SiCl2CH3 adsorbed on Si-terminated C54-TiSi2(111) was studied in rev-vdW-DF2, where its d$_{min}$(Si–Ti), adsorbate Si to surface Ti equals 2.66 Å, its carbon–hydrogen bond length in the adsorbate equals 1.10 Å, its carbon–silicon bond length in the adsorbate equals 1.89 Å and its longest Si-Cl bond length in the adsorbate equals 2.15 Å.
Within r²SCAN+rVV10, an O atom (bonded to H and C, and to Zr of the surface; donating an H bond to O) of intact adsorbed MeOH on hydroxylated monoclinic ZrO2(-111), with 4.5 bridging OH per nm² (coverage 0.75 per nm²) (remark: a bond of the surface opens) is found to have an oxygen–hydrogen bond length of 1.06 Å, an oxygen–carbon bond length of 1.43 Å, an adsorbate–surface O–Zr bond length of 2.23 Å, a H···acceptor distance of the hydrogen bond donated to O of 1.45 Å and a vertical offset Δz from the highest non-H atom of the pre-adsorption surface of 0.5 Å.
Within r2SCAN, an O vacancy near the interface of Al2O3 on 4H-SiC(0001) (5.9 Å into the amorphous Al2O3 from interface 1, the Si face, (0001), of 4H-SiC against Al2O3, at a site bonded to 3 Al, Fermi level at the VBM of 4H-SiC, against O2 molecules) (remark: one site in one model; includes a wider rearrangement of the stack; not converged with the cell's size; a lower structure may be missing; not checked against measurements) is found to have a formation energy of the defect with charge q = +2 of 2.98 eV.
Se on O's site in monoclinic HfO2 (P21/c) (on the O site with 3 Hf neighbours at a mean 2.08 Å, net spin 0 μB at charge +2 and 1 μB at charge +1) was studied in HSE06 (remark: it has rearranged away from the named sites; one charge is never the lowest (negative U); such values missed their lab check), where its 0 K emission peak width (FWHM) for capture of a CBM electron by the +2 charge state equals 0.59 eV.
The reaction O-H* + O-Si(SiCl3)Cl2* → (O)2Si(SiCl3)Cl* + HCl (later ligand exchange; following O-H* + Si2Cl6 → O-Si(SiCl3)Cl2* + HCl; the grafted Si is bonded to one O of the surface; SiCl3 = trichlorosilyl) on OH-terminated amorphous SiO$_2$ (4.1 OH/nm²) (1.45 nm² cell) was studied in r²SCAN+rVV10 (remark: this method missed its lab check on barriers; may be largely strain; one patch of a glass that a learned potential made), where its forward activation energy equals 1.64 eV and its E$_b$,rev referenced to the adsorbed products equals 0.89 eV.
Within r2SCAN, Mo/Si-terminated A15 Mo3Si(100) under a thin melt-quenched Al2O3 layer (layer of 52 atoms per nm², mean of 2 samples, 95 Å² surface cell) (remark: a learned potential made the layer) is found to have a d(Mo–Al), mean over bonds between added atoms and substrate of 2.95 Å and a d(Mo–O), mean over bonds between added atoms and substrate of 2.21 Å.
Within r²SCAN with a full core hole, an O atom (of a hydroxyl; neighbours Ga at 2.01 Å (which has 5 O), Zn at 2.01 Å (4 O), Zn at 2.10 Å (5 O); H at 0.971 Å; 0.97 Å from the defect) at interstitial H (charge +1; as a hydroxyl; nearest metals Ga at 2.4 Å, Zn at 2.4 Å, Zn at 2.5 Å, Zn at 2.8 Å and Ga at 2.9 Å) in amorphous InGaZnO$_4$ (1 eV broadening, energy scale calibrated to ZnO's measured peak) (remark: not checked against measurements; a learned potential made the glass) is found to have a σ$_{peak}$ of the O K-edge absorption (single peak) of 1.27 Mb.
SiH$_4$/Si(111):F, with each top-layer Si bonded to a single F (coverage 0.87 per nm², intact) was studied in RPA+rSE@PBEsol//r²SCAN+rVV10 (remark: not checked against measurements; an idealized termination), where its ΔE$_{ads}$ (negative means binding) equals -0.14 eV.
Within rev-vdW-DF2, Al(C$_2$H$_5$)$_2$(acac) adsorbed on Al/Sc-terminated Al$_3$Sc(111) (acac: acetylacetonate) is found to have a d$_{min}$(C–Sc), adsorbate C to surface Sc of 2.64 Å, a d$_{min}$(H–Sc), adsorbate H to surface Sc of 2.22 Å, a d$_{min}$(C–Al), adsorbate C to surface Al of 2.41 Å, a d$_{min}$(O–Al), adsorbate O to surface Al of 1.92 Å, a longest Al-C bond length in the adsorbate of 1.99 Å and a max. C-C bond length (adsorbate) of 1.54 Å.
An O atom (bonded to 1 Ga and 2 Zn; 2.47 Å from the defect) at an O vacancy (charge 0; the missing O was bonded to 1 In, 2 Ga and 1 Zn; nearest metals Ga at 1.6 Å, In at 1.7 Å, Ga at 2.1 Å, Zn at 2.5 Å and Zn at 3.6 Å) in amorphous 1:2:1 indium-gallium-zinc oxide was studied in r2SCAN (remark: not checked against measurements; a learned potential made the glass; with the core hole its sign may differ), where its initial-state O 1s core-level shift (CLS) from the mean O binding energy in the defect-free film equals -0.30 eV and its ΔE$_B$(O 1s, initial state) with respect to the same site in the defect-free cell equals 0.07 eV.
the reaction Mo(PhEt)2* → Mo(cyclo[C(CHCH3)CHCHCHCHCH])(PhEt)* + H* on Mo(110) precovered with 0.6 PhEt per nm² (1.75 nm² cell, PhEt: ethylbenzene) was studied in RPBE//rev-vdW-DF2 (remark: the reactant is unbound in this method, so this means little), where its E$_{TS}$ − E$_{IS}$, with the adsorbed reactant as initial state equals 0.21 eV.
SiF2 adsorbed on hydroxylated α-Al2O3(0001), with 15.3 bridging OH per nm² (coverage 0.73 per nm², intact) was studied in RPBE-D3//r²SCAN+rVV10 (remark: not checked against measurements), where its ΔE$_{ads}$ (negative means binding) equals -1.23 eV.